Calculated properties

formula & space group & system & method & remark & result \\
\hline
Cd$_4$SnSe$_5$ & I4/mmm & - & PBEsol & - & formation energy per atom -0.5 eV atom⁻¹ \\
Sc5SbSe4 & C2/m & Te substituting for Se (site 1 of 2), 1 in 12 & r²SCAN & - & average DOS within approximately ±0.4 eV of the Fermi level 0.566 states/eV per atom \\
RbZnAuTe$_2$ & Cmme & - & OFR2 & doubtful & electron effective mass m* 0.39 m₀ \\
Y3Pt2Ni & P21/m & - & HSE06 & - & average DOS within approximately ±0.4 eV of the Fermi level 0.522 states/eV per atom \\
Cu$_2$C$_2$N$_2$TeS & Pm & - & evGW0@r2SCAN & - & calculated VBM–CBM gap 2.8 eV \\
Ti2TaNi & P4/mmm & - & MACE-MPA-0 (machine-learned potential) & doubtful: it relaxed to a cell whose proportions differ from the given one's by over 8% & arithmetic mean of the Voigt and Reuss shear moduli 36.46 GPa; E$_{VRH}$ 101.3 GPa; C$_{11}$ 193.7 GPa; C$_{12}$ 133.9 GPa; C$_{13}$ 135.6 GPa; C$_{33}$ 179.6 GPa \\
AgGaSTe & Cc & - & r²SCAN & - & calculated widest DOS gap near the Fermi level E$_F$ 1.060 eV; calculated highest occupied to lowest unoccupied eigenvalue gap 1.060 eV \\
Ni$_7$In$_3$(1 0 0) & C2/m & film 19.5 angstroms in thickness & r²SCAN & - & ⟨d$_{NN}$⟩ 2.547 angstrom; vertical distance between the film's topmost and bottommost nuclei 18.35 angstrom; smallest interatomic separation 2.467 angstrom \\